DFT results

Task: estimate the HSE12s+SOC result for Hf3C2F [P-3m1] (on the lattice of Hf3C2N).
Answer: calculated band gap 0.0 eV

Task: estimate the WC result for wurtzite magnesium telluride (biaxially strained by -0.75% in the (0001) plane) (remark: without LO-TO splitting).
Answer: highest zone-center phonon frequency 266 cm⁻¹

Task: estimate the PBEsol result for CdZn3Au2Pd6 [I4mm, no. 107].
Answer: density of states within about 0.4 eV of the Fermi level 0.257 states/eV per atom

Task: estimate the TPSS result for scandium orthoaluminate [P2_1/m, no. 11].
Answer: calculated smallest direct gap 5.279 eV

Task: estimate the HSE06 result for GeRu2O6 [P-31m].
Answer: calculated band gap 0.0 eV

Q: What does PBEsol give for InB3N4 [P-43m, no. 215]?
A: The calculated band gap is 3.4 eV.

Q: What does HSE06 give for HgMgSe2 [I-42d, no. 122]?
A: The volume is 28 Å³ per atom.

Q: What does r2SCAN give for W3TiTa [I4mm, no. 107]?
A: The density is 15.95 g/cm³, the mean distance to the nearest neighbour is 2.733 Å, the lattice constant a is 3.192 Å, the lattice constant c is 15.95 Å and the mean distance from the Ti site to its 8 nearest neighbours is 2.772 Å.

Q: What does PBEsol give for RhCo2Fe [I-4m2, no. 119] (external pressure of 4 GPa)?
A: The net magnetic moment is 1.4 μB per atom.

Q: What does TPSS give for CuRh2Hf [P4/mmm, no. 123]?
A: The density of states within about 0.2 eV of the Fermi level is 0.872 states/eV per atom and the mean Fermi velocity is 2.878 10⁵ m/s.

Task: estimate the ωB97X result for Rb5CuSbAs [R3m] (on the lattice of Cs5CuSbAs).
Answer: calculated band gap 4.4 eV

Q: What does vdW-DF3-opt1 give for BaSrMg4As4 [C2/m] (remark: doubtful)?
A: The mean electron effective mass is 0.38 electron masses.